Task: estimate the PBE result for Pb3Hg2ZnTe6 (P3m1) (on the lattice of Cd3Hg2ZnTe6) (remark: doubtful).
Answer: density of electronic states g(E) within roughly 0.4 eV on either side of the Fermi level 0.131 states/eV per atom

Q: What does GFN1-xTB (tight binding) give for NbWMo2S8 (No. 25)?
A: The density of electronic states g(E) within roughly 0.4 eV on either side of the Fermi level is 0.319 states/eV per atom.

Task: estimate the AM05 result for rock salt vanadium(II) oxide ((110) in-plane biaxial strain of -3%).
Answer: density of electronic states g(E) within roughly 0.4 eV on either side of the Fermi level 0.721 states/eV per atom and largest local magnetic moment (spin contribution) 1.554 μB

Task: estimate the PBEsol result for copper diarsenate (No. 12) (remark: not the ground state).
Answer: density of electronic states g(E) within roughly 0.4 eV on either side of the Fermi level 0.193 states/eV per atom, spin polarization near the Fermi level -5.75 % and largest local magnetic moment (spin contribution) 0.564 μB

Q: What does PBEsol give for Co3Ni5Ge2Si2 (No. 156)?
A: The density of electronic states g(E) within roughly 0.4 eV on either side of the Fermi level is 0.685 states/eV per atom.

Q: What does r2SCAN give for TiHf2NbSi8 (Pmm2)?
A: The density of electronic states g(E) within roughly 0.4 eV on either side of the Fermi level is 0.314 states/eV per atom.

Task: estimate the AM05 result for CoNi3Si8 (No. 221) (remark: doubtful).
Answer: density of electronic states g(E) within roughly 0.4 eV on either side of the Fermi level 0.184 states/eV per atom

Q: What does r2SCAN+rVV10 give for CrTiCN (Cm) (+1.5% biaxial strain in the (001) plane)?
A: The density of electronic states g(E) within roughly 0.4 eV on either side of the Fermi level is 0.146 states/eV per atom and the largest local magnetic moment (spin contribution) is 2.343 μB.

Q: What does PBE give for MoReS2Te2 (No. 44) ((010) in-plane biaxial strain of +2%)?
A: The density of electronic states g(E) within roughly 0.4 eV on either side of the Fermi level is 0.418 states/eV per atom.

Q: What does PBEsol give for YSc5N6 (No. 164) ((0001) in-plane biaxial strain of +2.4%)?
A: The density of electronic states g(E) within roughly 0.4 eV on either side of the Fermi level is 0.041 states/eV per atom, the elastic strain energy is 18.20 meV/atom and the average of the two in-plane principal stresses (tension taken as positive) is 10.20 GPa.

Q: What does PBE give for V2TaMoP4 (No. 187) ((0001) in-plane biaxial strain of -1%)?
A: The density of electronic states g(E) within roughly 0.4 eV on either side of the Fermi level is 0.402 states/eV per atom, the elastic strain energy is 2.551 meV/atom and the average of the two in-plane principal stresses (tension taken as positive) is -2.795 GPa.

Task: estimate the PBE result for chromium(III) nitride (No. 139) ((001) plane strained biaxially by +2.4%, remaining dimensions unchanged) (remark: doubtful).
Answer: density of electronic states g(E) within roughly 0.4 eV on either side of the Fermi level 0.465 states/eV per atom

Task: estimate the PBEsol result for FeIn2S4 (Fd-3m) (spins alternating (001) planes).
Answer: density of electronic states g(E) within roughly 0.4 eV on either side of the Fermi level 0.403 states/eV per atom, largest local magnetic moment (spin contribution) 3.010 μB and ΔE relative to the FM-initialized calculation 19.15 meV per Fe atom

Q: What does PBE give for MgNiTe4 (No. 14)?
A: The density of electronic states g(E) within roughly 0.4 eV on either side of the Fermi level is 0.509 states/eV per atom.

Q: What does PBEsol give for ZrTa2C3 (No. 12)?
A: The density of electronic states g(E) within roughly 0.4 eV on either side of the Fermi level is 0.287 states/eV per atom.

Task: estimate the SCAN result for SnPbGeSi (No. 25) ((001) in-plane biaxial strain of -3%).
Answer: density of electronic states g(E) within roughly 0.4 eV on either side of the Fermi level 0.086 states/eV per atom